DFT results

Co on Si's site in 3C-SiC (F-43m) (3C polytype, charge 0, spin 1/2, about Cs symmetry, nucleus: Si with 4 C at 1.88 to 1.90 Å, 3.08 Å from the atom with the most spin, mean of 2 alike, the higher in isotropic coupling's size of 2 such) was studied in PBEsol on HSE06 geometries (remark: another electronic state than HSE06's), where its net spin on the atom (in its Voronoi cell) equals 0.005 electrons.